DFT results

When Li4GaF7 [P-1] is calculated with r2SCAN+rVV10, the mass density is 3.22 g/cm^3, the energy relative to competing phases is 33 meV per atom and the cohesive energy E<sub>c</sub> is 4.42 eV/atom.
When Sc3S [Cmcm] is calculated with r2SCAN+rVV10, the cell volume per atom is 19.8 Å³/atom.
When tetragonal Ba<sub>8</sub>Sr<sub>2</sub>PdAu<sub>3</sub>O<sub>16</sub> [P-4m2] is calculated with HSE06, the computed VBM–CBM gap is 1.39 eV.
We ran r2SCAN on Nd5Ge3C [P63/mcm] (remark: 4f moments left out) and found that its magnetic moment is 0.00 μB/atom.
When hexagonal Zr<sub>9</sub>W<sub>4</sub>B [P6<sub>3</sub>/mmc] is calculated with LDA, the bulk modulus B is 154 GPa.
We ran r2SCAN on orthorhombic MnIr<sub>5</sub> [Cmmm] (elements: metals) and found that its lowest E<sub>f</sub> (antisite pair) is 0.09 eV.
We ran r2SCAN on Dy3Se4 [I-43d] (remark: 4f moments left out) and found that its magnetic moment is 0.00 μB/atom.
We ran r2SCAN on tetragonal MgTaRh<sub>2</sub> (0 0 1) [P4/mmm] and found that its work function Φ is 3.25 eV.
We ran r2SCAN on hexagonal Ca<sub>2</sub>CuZn<sub>2</sub>P<sub>3</sub> [P6<sub>3</sub>/mmc] and found that its magnetic moment is 0.00 μB/atom.
When monoclinic Nd(OH)<sub>2</sub>Cl [P2<sub>1</sub>/m] is calculated with r2SCAN, the mass density is 4.65 g/cm^3 and the energy relative to competing phases is -56 meV per atom.
We ran r2SCAN on monoclinic Tm<sub>2</sub>Mo<sub>2</sub>C<sub>3</sub> [C2/m] and found that its shear elastic modulus is 91 GPa and its modulus of elasticity in tension is 233 GPa.
We ran r2SCAN on triclinic Hf<sub>7</sub>Ta(P<sub>2</sub>O<sub>7</sub>)<sub>8</sub> [P1] and found that its mass density is 3.99 g/cm^3, its energy relative to competing phases is 10 meV per atom and its cohesive energy E<sub>c</sub> is 6.16 eV/atom.
When Nd3NSe3 [Pnma] is calculated with r2SCAN+D4, the bulk modulus B is 59 GPa.
We ran r2SCAN+rVV10 on hexagonal KNaS<sub>2</sub> [P-62m] and found that its cell volume per atom is 26.1 Å³/atom.
When the (100) surface of rock-salt HfC [Fm-3m] (slab: large) is calculated with RPBE, the H adsorption energy (RPBE) is -0.39 eV, the *OH adsorption energy ΔE from RPBE is 0.02 eV and the energy of adsorption of H minus that of OH using the Hammer–Hansen–Nørskov revised PBE (RPBE) functional is -0.41 eV.
We ran r2SCAN on Cu3Si2 [R-3m] and found that its cell volume per atom is 12.2 Å³/atom.